We ran r2SCAN on Sn on Si's site at the Lomer edge dislocation in Si in Fd-3m (Burgers vector 1/2⟨110⟩, line along ⟨110⟩, glide plane (001), core structure: 5/7 ring, one defect per 15.4 Å of line) (remark: this method missed its lab check; the crystal between the cell's cores is strongly sheared) and found that its dislocation binding energy for a Fermi level 0.21 eV above the valence band maximum, positive if attractive is 0.99 eV and its dislocation binding energy for a Fermi level 0.54 eV above the valence band maximum, positive if attractive is 0.99 eV.

We ran dielectric-dependent r2SCAN hybrid on r2SCAN geometries on interstitial Na at the core of the basal 30° Shockley partial dislocation with Si core atoms in SiC in #186 (4H polytype, Burgers vector 1/3⟨1-100⟩, line along ⟨11-20⟩, glide plane (0001), core structure: glide set, with its core atoms paired along the line, one defect per 12.3 Å of line) (remark: the same calculation in r2SCAN missed its lab check in Si) and found that its segregation energy to the dislocation for charge state +1, sign chosen so that positive means attraction is 2.63 eV.

When H_i at the As-terminated core of the 30° Shockley partial in GaAs in #216 (Burgers vector 1/6⟨112⟩, line along ⟨110⟩, glide plane (111), core structure: glide set, with its core atoms paired along the line, one defect per 16.0 Å of line) is calculated with dielectric-dependent r2SCAN hybrid on r2SCAN geometries (remark: the same calculation in r2SCAN missed its lab check in Si; includes the potential of a charged line, which depends on the cell), the dislocation binding energy with the Fermi level at the middle of the band gap, positive if attractive, defect charge +1 in the bulk and -1 at the dislocation core is 1.44 eV.

When Mg substituting for Ga at an a-type threading edge dislocation (TED) in GaN in #186 (Burgers vector 1/3⟨11-20⟩, line along [0001], glide plane (1-100), core structure: 5/7 ring, one defect per 10.4 Å of line) is calculated with dielectric-dependent r2SCAN hybrid on r2SCAN geometries (remark: the same calculation in r2SCAN missed its lab check in Si; an atom probe ranks the edge and mixed cores the other way), the E_b to the dislocation, attraction positive, E_F − E_VBM = 51% of E_g, q = 0 at the core and -1 in the bulk is 1.03 eV.

When Zr_Mo at the 71° mixed 1/2⟨111⟩ dislocation in Mo in #229 (dislocation with b = 1/2⟨111⟩ lying along ⟨111⟩ in the (110) slip plane, defect–image distance 8.1 Å along the line) is calculated with PBEsol (remark: the same calculation in r2SCAN missed its lab check in other metals), the segregation energy to the dislocation, sign chosen so that positive means attraction is 0.74 eV.

When oxygen interstitial at the 90° Shockley partial in Ge in #227 (Burgers vector 1/6⟨112⟩, line along ⟨110⟩, glide plane (111), core structure: glide set, with the double-period reconstruction, one defect per 16.1 Å of line) is calculated with dielectric-dependent r2SCAN hybrid on r2SCAN geometries (remark: the same calculation in r2SCAN missed its lab check in Si; an electronic state is unsure), the segregation energy to the dislocation for charge state 0, sign chosen so that positive means attraction is 0.98 eV.

We ran r2SCAN on PBEsol geometries on Y on W's site at the 1/2⟨111⟩ screw dislocation in W in Im-3m (Burgers vector 1/2⟨111⟩, line along ⟨111⟩, one defect per 8.2 Å of line) (remark: this method missed its lab check) and found that its segregation energy to the dislocation, sign chosen so that positive means attraction is 0.55 eV.

When interstitial S at the prismatic ⟨a⟩ edge dislocation in Ti in P63/mmc (Burgers vector 1/3⟨11-20⟩, line along [0001], glide plane (1-100), one defect per 9.2 Å of line) is calculated with PBEsol (remark: the same calculation in r2SCAN missed its lab check in other metals), the segregation energy to the dislocation, sign chosen so that positive means attraction is 0.78 eV.

We ran r2SCAN on PBEsol geometries on Ta on Cu's site at the 1/2⟨110⟩ 60° dislocation in Cu in Fm-3m (Burgers vector 1/2⟨110⟩, line along ⟨110⟩, glide plane (111), one defect per 7.6 Å of line) (remark: this method missed its lab check) and found that its segregation energy to the dislocation, sign chosen so that positive means attraction is 0.28 eV.

When Al on Rh's site at the 1/2⟨110⟩ edge dislocation in Rh in Fm-3m (Burgers vector 1/2⟨110⟩, line along ⟨112⟩, glide plane (111), one defect per 9.3 Å of line) is calculated with PBEsol (remark: the same calculation in r2SCAN missed its lab check in other metals), the segregation energy to the dislocation, sign chosen so that positive means attraction is 0.29 eV.

We ran r2SCAN on PBEsol geometries on He_i at the 1/2⟨110⟩ 60° dislocation in Ir in #225 (dislocation with b = 1/2⟨110⟩ lying along ⟨110⟩ in the (111) slip plane, defect–image distance 8.1 Å along the line) (remark: this method missed its lab check in other metals) and found that its segregation energy to the dislocation, sign chosen so that positive means attraction is 3.07 eV.